First-principles data

| compound | symmetry | system | method | remark | result |
|---|---|---|---|---|---|
| indium(III) antimonide | F-43m | (111) lamella of four hexagonal-stacked layers, both boundaries taken together | r2SCAN | - | expansion normal to the fault plane 0.05 Å; electron potential energy discontinuity at the fault, positive if higher on the cation-face side -0.001 eV |
| germanium | Fd-3m | CTB on (111), biaxially compressed by 2% in the plane | r2SCAN | - | expansion normal to the fault plane 0.005 Å |
| silicon carbide | P6_3mc | single Shockley stacking fault (1SSF) (3,1) on the (0001) plane, 4H stacking, Zhdanov indices ordered towards the Si face, biaxial ε∥ = −2%, negative for compression | r2SCAN | - | expansion normal to the fault plane 0.001 Å; electron potential energy discontinuity at the fault, positive if higher on the cation-face side 0.002 eV |
| Si | Fd-3m | coherent twin boundary on (111), under 2% tensile biaxial strain in the plane | r2SCAN | - | expansion normal to the fault plane 0.024 Å |
| gallium(III) nitride | P6_3mc | (10-10) Holt-type IDB, translated along the interface relative to the ideal geometry | r2SCAN | - | expansion normal to the fault plane 0.127 Å |
| Cu3Au | Pm-3m | coherent twin boundary on (111), under 2% tensile biaxial strain in the plane | r2SCAN | rough | expansion normal to the fault plane 0.00 Å |
| elemental silver | Fm-3m | (111) lamella of four hexagonal-stacked layers, both boundaries taken together | r2SCAN | rough | expansion normal to the fault plane 0.04 Å |
| InP | F-43m | intrinsic stacking fault on (111), with 2×10²⁰ free electrons per cm³ | r2SCAN | - | expansion normal to the fault plane 0.01 Å |
| zinc(II) oxide | P6_3mc | IDB*-type inversion domain boundary on the (10-10) plane | r2SCAN | - | expansion normal to the fault plane 0.059 Å |
| indium(III) arsenide | F-43m | CTB on (111), rotational twin, n-type, carrier concentration 10×10^20 cm^-3 | r2SCAN | - | expansion normal to the fault plane 0.005 Å |
| gallium antimonide | F-43m | intrinsic SF on (111), 2×10²⁰ h⁺/cm³ in the valence band | r2SCAN | - | expansion normal to the fault plane 0.056 Å |
| ruthenium monosilicide | Pm-3m | antiphase domain boundary on (110), 1/2[1-11] shift, after a sideways translation away from the ideal geometry | r2SCAN | rough | expansion normal to the fault plane 0.13 Å |